Simulation summary

NaLiSeO₄ [I4̄, no. 82] / r2SCAN / electron effective mass 0.66 m_e
InAl₇As₅Sb₃ [R3m, no. 160] / PBEsol / electron effective mass 0.08 m_e
H₂ScBr₅ [P1, no. 1] / rVV10 (remark: doubtful) / electron effective mass 1.93 m_e
Sn3PtS4Se2Te2 [P1] / HSE06+D3(BJ) / electron effective mass 0.38 m_e
LaAsO₃ [R3m, no. 160] / PBEsol / electron effective mass 1.05 m_e
YInO₂S [P4mm, no. 99] / PBEsol / electron effective mass 0.24 m_e
HfPtS3Te [P3m1] / r²SCAN+D3(BJ) / electron effective mass 0.64 m_e
Cu₂Ga₂SSe₃ [C2, no. 5] / AM05 / electron effective mass 0.06 m_e
mercury magnesium zinc sulfide (HgMgZnS₃) [Cm, no. 8] / GAM / electron effective mass 0.18 m_e
Cs₄KCuO₂S [P4/mmm, no. 123] / PBEsol / electron effective mass 0.51 m_e
rubidium barium antimonide (RbBaSb) [P6₃/mmc, no. 194] / HSEsol / electron effective mass 0.27 m_e
silver vanadium telluride (Ag₃VTe₄) [P4̄3m, no. 215] / MN15-L (remark: doubtful) / electron effective mass 3.15 m_e
ordered Cs₀.₇₅Rb₀.₂₅O [C2, no. 5] / GAM / electron effective mass 1.29 m_e
MgTiTeO₆ [P312, no. 149] / PBEsol+SOC / electron effective mass 0.59 m_e
gallium hafnium oxide (Ga₂Hf₂O₇) [C2/m, no. 12] / TASK / electron effective mass 0.50 m_e
cesium rubidium zinc phosphide (CsRbZn₂P₂) [P3̄m1, no. 164] / vdW-DF3-opt2 / electron effective mass 0.37 m_e